| Formula | Space group | System | Method | Remark | Result |
|---|---|---|---|---|---|
| C₁₆H₁₆CdN₆O₈ | P1̄ | electron carriers | HSE06 + spin-orbit coupling | The electrons are so heavy that they may hop rather than move in bands, which the calculation assumes | highest power factor normalised by the relaxation time at 300 K 6.0 ×10¹⁰ W/(m K² s); highest power factor normalised by the relaxation time at 600 K 5.9 ×10¹⁰ W/(m K² s); highest power factor normalised by the relaxation time at 900 K 5.3 ×10¹⁰ W/(m K² s) |
| 2H-AgGaO2 | P63/mmc | - | r2SCAN | - | E_hull 0.0 meV/atom; cohesive energy (E_coh) 4.27 eV atom⁻¹; volumetric mass density 7.27 g cm⁻³ |